Simulation summary

When C54 TiGe2 (+1% biaxial strain in the (001) plane, other dimensions held) is calculated with LDA, the calculated bandgap energy is 0.0 eV. Measurements on unstrained TiGe2 (Fddd) find a band gap of 0 eV (metallic, no gap). We ran HSE06 on ordered RhCd0.5Hg1.5 (Cmmm) (+1.5% uniaxial strain along [010]) and found that its calculated bandgap energy is 0.0 eV. We ran HSE06 on MnWV4 (F-43m) and found that its calculated bandgap energy is 0.0 eV. When MgCd3HgSe5 (R3m) is calculated with HSE06, the calculated bandgap energy is 1.1 eV. We ran r2SCAN on TiHf4 (R-3m) (on the lattice of TiTa4) and found that its calculated bandgap energy is 0.0 eV. We ran LDA on ordered Hf0.5Zr0.5S2 (P-3m1) (+2.25% biaxial strain in the (0001) plane) and found that its calculated bandgap energy is 0.6 eV. When AuPt3 (Pmmm) is calculated with HSE12s, the calculated bandgap energy is 0.0 eV. We ran DD-PBE0 on InSbO3 (R3m) (at 6 GPa) and found that its calculated bandgap energy is 5.3 eV. When La2PdIrGa4 (Amm2) is calculated with r2SCAN+SOC, the calculated bandgap energy is 0.0 eV. We ran HISS on CaInGeH (P3m1) and found that its calculated bandgap energy is 1.1 eV. We ran r2SCAN on Pt2AgSn (Fm-3m) and found that its calculated bandgap energy is 0.0 eV. We ran r2SCAN on MgRh2ZnGa2 (P-3m1) and found that its calculated bandgap energy is 0.0 eV.